| Formula | Space group | Case | Method | Work function [eV] |
|---|---|---|---|---|
| tetragonal Sr2PdIn2Sn4(101) surface | No. 139 | 22.7 Å thin film | r2SCAN+D3(BJ)-ATM | 3.8 |
| tetragonal Ti2TaGe(110) surface | No. 123 | 11.7 Å thin film | DFT-PBEsol | 4.6 |